Simulation summary

The tantalum-gallium pair (Ta_Sn–Ga_Sn) in rutile SnO2 (charge +1, spin 1/2, about Cs symmetry, nucleus: Sn with 6 O at 2.00 to 2.19 Å, 2.19 Å from the atom with the most spin) was studied in DD-PBE0 on HSE06 geometries (remark: the isotropic part lacks core polarization), where its isotropic ¹¹⁹Sn hyperfine coupling constant A_iso equals 106 MHz and its anisotropic part (A∥ − a)/2 of the ¹¹⁹Sn hyperfine interaction equals 4.75 MHz.